According to PBEsol, Y4RuNi3 (I4/mmm) (I4/mmm order with 50% unlike pairs) has a bulk modulus of 101 GPa.
According to HSE06, CoNiAl$_{2}$ (Fm-3m) (same cell size and shape as NiAgAl$_{2}$) has a calculated band gap of 0.00 eV.